formula & symmetry & system & method & remark & equilibrium activation energy Q for diffusion via Al vacancies in the Cu-rich limit, measured from its lowest-energy site [eV] & activation energy for Al-vacancy-mediated diffusion at equilibrium under Al-rich conditions, referenced to the most stable site [eV] \\
\hline
CuAl₂ & I4/mcm & dissolved Ga, Δμi ≤ 0 and vacancy E_f ≥ 0 as the only bounds on the rich limits, no limits from other compounds & RPBE on r2SCAN geometries & the same calculation in r2SCAN missed its lab check; this route is in doubt & 1.59 & 1.82 \\